With r²SCAN, we obtain for ZnInGaS4 in I-4 (on the lattice of ZnInGaSe4) a static dielectric constant of 10.
Calculations on IrPS in #198 with r2SCAN+D3(BJ) yield a static dielectric constant of 16.